Calculated properties

Task: estimate the r2SCAN result for iron indium oxide (FeIn3O6) (P-6m2).
Answer: magnetisation μ_0M computed with the r²SCAN functional 0.00 T

Q: What does r2SCAN give for tungsten cobalt phosphide (WCo5P3) (Amm2)?
A: The magnetisation μ_0M computed with the r²SCAN functional is 0.43 T.